Simulation summary

Calculations on a thin (110)-oriented layer of magnesium monoxide (≈10 Å thick, Mg → Ni substitution at the outermost Mg sites) with PBEsol yield a net magnetic moment of 0.3 μB per atom.

Calculations on BiSb₃S₃Te₃ (Cm) with r2SCAN+D3(BJ) yield a formation energy of -0.3 eV per atom.

With PET-OMat-S+D3(BJ) (machine-learned potential), we obtain for a two-dimensional structure of Bi₂Sb₄Se₆Te₃ (C2/m) (1 ML) a cleavage energy of 0.4 J/m².

With HSE06, we obtain for the Vac_Al× defect in Ga₂AlAs₃ (P3m1) (54-atom supercell) (remark: doubtful: the step to a band edge, which was taken from another method's bands, may not hold here) a calculated gap between filled and empty levels of 0.102 eV.

With r2SCAN, we obtain for the TaSi₃C₄ (112̄0) surface (P3m1) (slab thickness = 7.8 Å) a work function of 4.2 eV.

Calculations on the (11-20) surface of LaAuGe (P63mc) (6.7 Å film) with PBEsol yield a surface energy of 1.3 J/m².

Calculations on the Vac_Al× defect (site 2 of 3) in ordered Ga₀.₄Al₀.₆As (Cm) (30-atom supercell, referenced to the pure elements) with PBEsol (remark: doubtful) yield a formation energy of 3.6 eV.

Calculations on the AuCuSn₂ (101̄0) surface (P3̄m1) (slab thickness = 11.0 Å) with PBEsol yield a surface energy of 0.8 J/m².